{"compound": "CoNiAs2", "space_group": "#164", "method": "PW91", "density of states within about 0.2 eV of the Fermi energy [states/eV per atom]": 0.674, "average band velocity magnitude at E_F [10⁵ m/s]": 4.378}
{"compound": "rock-salt silver(I) chloride", "method": "B3LYP", "computed bandgap [eV]": 2.73, "experiment": "band gap 3.2 eV (298 K)"}